Simulation summary

formula, system, theory, remark, ΔG(separated reactants → adduct Int4) at 25 °C [kJ/mol], ΔG(separated reactants → product complex) at 25 °C [kJ/mol]
NH₃-mediated Si–O bond hydrolysis in SiF₃–OSiH₃ (SiO₂ cluster model) in water, "3 further explicit waters, etchant at 1 mol/L, associative path", LC-ωPBE-D3(BJ)/SMD//B3LYP-D4, this method missed its lab check, 1.3, -34.5